PBEsol on HSE06 geometries gives the tin-vacancy pair (Sn_Ga–v_Ga) in cubic GaAs (charge state -1, total spin 1/2, approximate point group C1) (remark: probably depends on the cell's size; sensitive to the k-mesh) a spin population summed over all As atoms of 0.83 electrons, a spin population summed over all Ga atoms of 0.17 electrons and a spin population summed over all Sn atoms of 0.00 electrons.